Computed values

the reaction CH3CHCHC* → CH2CHCHC* + H* on Mo(110) | rev-vdW-DF2 | stretched C-H bond length in the TS geometry (bond breaking) 1.53 Å | magnitude of the imaginary vibrational wavenumber at the saddle point, slab kept rigid 1049 1/cm | q<sub>Bader</sub>(ads) at the TS -1.43 e | zero-point energy correction to the forward activation energy -0.14 eV
the reaction hfac* → CF3C(O)CC(CF3)O* + H* on Cu(111), hfac: hexafluoroacetylacetonate | rev-vdW-DF2 | stretched C-H bond length in the TS geometry (bond breaking) 1.70 Å | magnitude of the imaginary vibrational wavenumber at the saddle point, slab kept rigid 842 1/cm | q<sub>Bader</sub>(ads) at the TS -1.03 e | zero-point energy correction to the forward activation energy -0.19 eV